Simulation summary

HfPtSe₃Te in Cm, monoclinic / HISS (remark: doubtful) / theoretical Eg 0.4 eV
Hf₃Ti₂C₂N₃(010) slab in Imm2, orthorhombic, 4.5 Å film / HSE12 (remark: doubtful: it includes the strain energy of another functional's geometry) / E_surf 1.8 J m-2
In₈TeS₃Se₄ in Pm, monoclinic / HSEsol / theoretical largest gap near EF 1.220 eV / theoretical HOMO-LUMO energy gap ΔEHL 1.220 eV
GaB₂P₃ in P3m1, trigonal, neutral phosphorus-site vacancy (site 6 of 6), 48-atom cell, from the pure elements / rev-vdW-DF2 (remark: doubtful: it includes the strain energy of another functional's geometry) / E_f 4.7 eV
ScPt2Zn2Ga2 in R-3m, neutral Ga-on-Pt antisite, 28-atom cell, from the pure elements / MACE-MPA-0 (machine-learned potential) / E_f 1.4 eV
CdHg₂S₃ in Cc, monoclinic / DFT-HSE06 / theoretical minimum direct band gap 0.919 eV
HgZnSe₂(100) slab in Pna2₁, orthorhombic, 10.7 Å film / BLYP+D3 / EA 4.3 eV
MgRh₂Zn₂, (100)-cut slab, about 14 Å thick (on the ordered crystal's own axes), with Cd for the outermost Zn / HSE12s / WF 4.0 eV
Fe3Pt2Ni5 in P4/mmm / OFR2 / mean density of states in a window of roughly ±0.4 eV centred on EF 1.042 states/eV per atom / degree of spin polarisation around EF -45.22 % / largest local magnetic moment (spin contribution) 2.813 μB
CaZnSi in P6₃/mmc, hexagonal, neutral calcium-site vacancy, 54-atom cell / DFT-PBEsol (remark: doubtful) / mean density of states in a window of roughly ±0.4 eV centred on EF 0.233 states/eV per atom
BaZnAl₃ in I-4m2, tetragonal / DFT (LDA) (remark: doubtful: it includes the strain energy of another functional's geometry) / heat of formation -0.2 eV/atom
Mg₂SeS in P-4m2, tetragonal / DD-PBE0 / theoretical Eg 4.3 eV